According to HSE, interstitial O in a stack of monoclinic HfO2(010) between Mo(110) electrodes with 5.6 more O per nm² (9.4×10¹³ defects/cm² in monoclinic HfO2, 10.1 Å from the electrode's outermost atomic layer at interface 1) (remark: one site in one model; the defect moves or rebonds away from this site) has a charge state of the defect when the electrode sets the Fermi level of -2 e, a Bader electrons gained by the electrode from the defect of -0.83, a distance from the O atom to its nearest bonded neighbour, Hf of 2.03 Å and a net atomic charge of O from Bader analysis of -1.35 e.

At the PBEsol on rescaled r²SCAN geometries level, H at a vacancy trap on the Ti sublattice of TiSi2 (Fddd) (H with 2 Si and 1 Ti neighbors) (remark: not checked against measurements) shows a binding energy E_b between the vacancy and the H interstitial (zero-point vibrations omitted, positive if binding is favourable) of 0.22 eV and an energy released when the vacancy captures an interstitial H atom (positive if exothermic, with r²SCAN zero-point correction) of 0.25 eV.

At the RPBE//r²SCAN+rVV10 level, the etch step (*O)2SiF2 + PF3(g) → (*O)SiF3 + *OPF2 (PF3 breaking the Si-O back bond) on α-quartz SiO2(0001) surface with 9.7 geminal OH groups per nm² (1.44 nm² slab model) (remark: r2SCAN+rVV10 missed its lab check on barriers) shows an activation barrier relative to the adsorbed reactants of 3.82 eV, a transition-state energy relative to the separated reactants of 3.92 eV, an E_a,rev of 0.75 eV and an overall reaction barrier, taken as the greatest climb from any state to one after it of 3.92 eV.

At the PBE0-D3(BJ) level, gaseous TaO(NMe2)3 shows a molecular dipole moment of 3.72 D, a HOMO level of -5.87 eV, a computed ε_LUMO − ε_HOMO of 5.48 eV, a ZPE of 652.4 kJ/mol, a standard absolute molar entropy, 298 K of 538 J/(mol K) and a calculated harmonic wavenumber of the strongest IR absorption band of 2982 1/cm.